DFT results

RPBE run on oxygen vacancy (V_O) close to the interface between amorphous SiO2 and amorphous InGaZnO4 (model 2), 0.5 Å into the amorphous InGaZnO4 from interface 2, total charge 0, reaction: among the atoms of the O vacancy + H2, a step that breaks In-Si, Zn-O and H-H and forms In-O, In-O, In-O, In-H, Zn-O, Zn-O and Si-H (remark: one path at one site in one model; not checked against measurements) finished: energy of the final state relative to the initial state = -0.89 eV
ωB97M-V//r2SCAN+rVV10 run on HfF4(100) with a single HfF4 unit added, reaction Hf* + 4 F* + HBr(g) → HfF3Br(g) + HF(g) at the added Hf atom (originally bonded to 6 F), 1.52 nm² surface cell (remark: r2SCAN+rVV10 missed its lab check on which materials etch) finished: overall reaction energy, normalized per atom removed = 2.34 eV
r²SCAN run on FeSi-type ZrSb, structure optimized with r2SCAN finished: specific Sharvin conductance, (001) plane = 0.399 ×10¹⁵ S/m², specific Sharvin conductance, (110) plane = 0.388 ×10¹⁵ S/m², specific Sharvin conductance, (111) plane = 0.401 ×10¹⁵ S/m²
r2SCAN+rVV10//rev-vdW-DF2 run on CH2CH* dissociation into CH2* + CH* on the nitrogen-terminated (10-11) surface of ε-TaN (remark: not checked against measurements) finished: Δ_rE for separately adsorbed species = -0.57 eV
ωB97M-V//r2SCAN+rVV10 run on GeH4 adsorbed on Cl-terminated Si(100)-(2×1) with one Cl per dimer atom, molecular adsorption, coverage 0.85 nm⁻² (remark: not checked against measurements) finished: adsorption energy, defined as E(adsorbate/surface) − E(surface) − E(free adsorbate) = -0.16 eV
ωB97M-V//ωB97X-D3(BJ) run on anion dissociation (RuH2Cl2⁻ → RuH2Cl + Cl⁻, gas phase) (remark: not checked against measurements; a species has a lower, rearranged form) finished: dissociation energy (T = 0 K) = 2.85 eV
r2SCAN+rVV10 run on wurtzite AlN with Mg on 16.7% of the cation sites and Ta on 8.33% of the cation sites, (0001) film at +2% biaxial strain, one quasi-random Al36Mg8Ta4N48 cell finished: N effective coordination number = 3.8, mean N bond length = 1.933 Å
PBE0-D3(BJ) run on gas-phase reaction Si(nPr)(OMe)3 → SiH(nPr)(OMe)2 + HCHO finished: absolute value of the TS imaginary frequency = 405 cm^-1, internuclear distance of the partially broken C-H bond in the activated complex = 1.434 Å, internuclear distance of the partially broken Si-O bond in the activated complex = 2.266 Å, internuclear distance of the partially formed Si-H bond in the activated complex = 1.610 Å
HSE06 on r2SCAN geometries run on a-InGaZnO (In:Ga:Zn = 1:3:2), 96 O atoms, quenched structure 2, no defects (remark: such values missed their lab check; a learned potential made the glass) finished: absolute oxygen-17 quadrupolar coupling C_Q averaged over all oxygen atoms = 4.43 MHz, average magnitude of C_Q(¹⁷O) for the 67 O atoms bonded to 3 metals = 5.11 MHz, average magnitude of C_Q(¹⁷O) for the 29 O atoms bonded to 4 metals = 2.87 MHz
rev-vdW-DF2//r2SCAN+rVV10 run on fluorinated (-111) facet of m-HfO2 carrying 18.3 F per square nanometre, ligand transfer F* + SiCl3(CH3) → Cl* + SiFCl2(CH3), which hands Cl to a top Hf atom (originally bonded to 5 F and 3 O), 1.31 nm² surface cell (remark: not checked against measurements; the starting site has a lower form; the surface is metastable, as it has a lower form) finished: adsorption energy of the unreacted molecule (negative = exothermic) = -0.37 eV, reaction energy from the separated reactants to the adsorbed products, before desorption = -0.03 eV, ΔE_r between separated reactants and separated products, surface in its lowest-lying structure found = -0.05 eV
PBE0-D3(BJ) on r2SCAN+rVV10 geometries run on borophosphosilicate glass with three B and two P to 14 Si (modelled as Si28B6P4O75), reaction P-O + HF → P-F + H-O of one molecule with one P-O bond, at one 1.57 Å bond picked as typical, with the attacked P bonded to 4 O, and the leaving O to 1 P and 1 Si at an angle of 134° to the bond (remark: the glass is a bond-switching model; the highest of 2 saddles; the H passes by way of another atom; a higher saddle may lie on the way) finished: calculated gamma-point energy gap of the simulation cell at the TS geometry = 7.47 eV
RPBE//rev-vdW-DF2 run on COOH adsorbed on the Si-terminated Mo3Si(110) surface (remark: the same calculation in rev-vdW-DF2 missed its lab check) finished: reaction energy to form it from the gases H2O, CH4 and H2 = 2.16 eV